DFT results

Task: estimate the r²SCAN-D4/SMD//B3LYP-D4 result for the aqueous cleavage of the Ge-Si bond of GeH2-Si on an edge of a ten-atom cage cut from silicon and capped with H, as on a (100) face, with Si elsewhere (a cluster model of SiGe) by HF2⁻ (3 additional explicit water molecules, 1 M etchant, direct pathway without adduct formation) (remark: this method missed its lab check; ωB97M-V's barriers for Ge and SiGe are far above those from measured etch rates).
Answer: ΔG‡ at 25 °C (maximum rise in G from the reactants or any prior minimum) 151.3 kJ mol⁻¹ and common logarithm of the transition-state theory (TST) rate per bond per second in 1 molar etchant at 25 °C -13.7

Task: estimate the PBE0-D3(BJ)/SMD//B3LYP-D4 result for cleavage of the Si–O bond of a Si(OH)2-O unit in the ring cluster Si(OH)2O(SiH2O)3 (modelling SiO2) by H2PO4⁻ in aqueous solution (3 additional explicit water molecules, 1 M etchant, associative pathway, not the lowest path found) (remark: this method missed its lab check).
Answer: ΔG‡ at 25 °C (maximum rise in G from the reactants or any prior minimum) 68.4 kJ mol⁻¹